Simulation summary

SCAN+rVV10 gives Fe2PtPdSiGe (P4mm) a DOS near E_F (about ±0.4 eV) of 0.636 states/eV per atom, a spin polarization near the Fermi level of -57.49 % and a maximum local spin moment of 2.356 μ_B.

optB88-vdW predicts that BaPt3Ni2 (P6/mmm) has a DOS near E_F (about ±0.4 eV) of 1.118 states/eV per atom.

SOGGA gives SrPt4ZnSb (P-1) a DOS near E_F (about ±0.4 eV) of 0.334 states/eV per atom.

r2SCAN+D3(BJ) gives a neutral Cl vacancy in Sr2CuO2Cl2 (I4/mmm) (35-atom cell) a DOS near E_F (about ±0.4 eV) of 0.096 states/eV per atom.